First-principles data

According to r2SCAN+rVV10, Bi8 Ge7 Pt1 Se20 (Cm) has a density of 7.08 g/cm³, an energy above competing phases of 106 meV/atom and a cohesive energy of 3.31 eV/atom.
According to PBEsol, Se1 Ti2 (Pnnm) has a density of 6.14 g/cm³, an energy above competing phases of -32 meV/atom and a states at Fermi level of 0.71 per eV per atom.
At the PBEsol level, cadmium tetraphosphide (CdP4) (P2_1/c) shows a density of 3.91 g/cm³ and an energy above competing phases of -7 meV/atom. As measured, it has a density of 3.9 g/cm³ (monoclinic).
At the r2SCANh level, O16 Rh1 Zn15 (Cm) shows a density of 5.83 g/cm³ and an energy above competing phases of 63 meV/atom.
According to r2SCAN, B4 Co4 Mg1 Sc1 (Pmmn) (ISPIN = 1) has a density of 5.87 g/cm³, a cohesive energy of 5.30 eV/atom and a states at Fermi level of 0.416 per eV per atom.
According to r2SCAN, Be1 Hg3 Te4 (P-43m) has a density of 7.32 g/cm³, an energy above competing phases of 31 meV/atom and a cohesive energy of 2.02 eV/atom.
At the r2SCAN level, Au5 Mg1 Na1 (I-4m2) shows a density of 12.97 g/cm³, an energy above competing phases of 45 meV/atom, a cohesive energy of 3.20 eV/atom and a states at Fermi level of 0.24 per eV per atom.
At the r2SCAN level, Mo4 Ti1 (I4/m) shows a density of 9.19 g/cm³, an energy above competing phases of 18 meV/atom, a cohesive energy of 5.56 eV/atom and a states at Fermi level of 0.59 per eV per atom.